Computed values

Within r2SCAN+D3(BJ)-ATM, neutral interstitial H (H(i)) in InGa3Al2N6 [C222] (24-atom host supercell, chemical potentials taken from the elemental phases) is found to have a formation energy of 3.08 eV.
Within SevenNet-0 (machine-learned potential), LuSc3In2F14 [Imm2] is found to have a transverse speed of sound in a polycrystal of 2.760 km/s and an elastic Debye temperature of 368.9 K.
A (001) thin film of Sr5Sn2 (thickness of about 8 Å, with substitution of the outermost Sn by Pb) was studied in HSEsol, where its theoretical band gap equals 0.20 eV.
A (100) thin film of ScHfCu (thickness of about 8 Å, with substitution of the outermost Cu by Ni) was studied in GGA-PBEsol, where its work function equals 3.64 eV.
RbLiH2Br2Cl2 [C2] was studied in GGA-PBEsol, where its electron effective mass equals 0.41 m_e.
YbCu2Si2(1 0 0) [I4/mmm] (5.9 Å thick layer) was studied in LDA (remark: 4f levels left out), where its theoretical band gap equals 0.00 eV. Experimentally, bulk YbCu2Si2 (ThCr2Si2 type, I4/mmm) has a band gap of 0 eV (a metal, no gap).
InSnI3(1 1 0) [C2/m] (12.9 Å thick layer) was studied in SOGGA (remark: doubtful: it includes the strain energy of another functional's geometry), where its surface energy equals 0.14 J/m2.
NaLi4NBr2 [R-3m] was studied in OFR2, where its theoretical widest gap near the Fermi level equals 1.736 eV and its theoretical gap between filled and empty levels equals 1.736 eV.
Within r²SCAN, SrRhBi [P21/m] is found to have a shortest distance between two atoms of 2.692 Å.
Within r²SCAN, Au2Cu3InSn6 [R-3] is found to have a density of states within about 0.4 eV of the Fermi level of 0.365 states/eV per atom.
Within HSE, a (11-20) film of Ca2AgAuAs2 (about 9 Å thick, with Li for the outermost Ag) is found to have an ionization potential of 4.03 eV.
Within r²SCAN, a neutral vacant In site (Va(In)) (next to 4 As) in In3Al3N2As4 [P3m1] (36-atom host supercell, chemical potentials taken from the elemental phases) is found to have a formation energy of 2.05 eV.